First-principles data

1. 4H-SiC (P63mc) with Sb on 2.78% of the C sites (1.3×10²¹ cm⁻³), periodic array of neutral dopants, site beside 4 Si (hexagonal), at the undoped r2SCAN lattice, site symmetry 3m, no spin-orbit coupling: TASK on r2SCAN geometries (remark: not checked against measurements; another form is close in energy, and other methods may prefer it; the valence band edge is ill-defined) theoretical mean energy of the Sb p level in the gap (above the valence band edge) 0.12 eV, theoretical bottom of the Sb p level in the gap (above the valence band edge) -0.69 eV, theoretical top of the Sb p level in the gap (above the valence band edge) 0.70 eV, occupied fraction of the Sb p-like level inside the energy gap 100 %, share on Sb of the Sb p level in the gap 31 %
2. Sb-substituted 4H-SiC (P63mc, dopant concentration 7.6×10²⁰ cm⁻³, 1.56% of C positions), neutral dopant in a periodic supercell, hexagonal site with 4 Si neighbors, undoped r2SCAN lattice parameters, 3m site symmetry, without SOC: TASK on r2SCAN geometries (remark: not checked against measurements; another form is close in energy, and other methods may prefer it; the valence band edge is ill-defined) theoretical mean energy of the Sb p level in the gap (above the valence band edge) 0.040 eV, theoretical bottom of the Sb p level in the gap (above the valence band edge) -0.29 eV, theoretical top of the Sb p level in the gap (above the valence band edge) 0.37 eV, occupied fraction of the Sb p-like level inside the energy gap 100 %, share on Sb of the Sb p level in the gap 29 %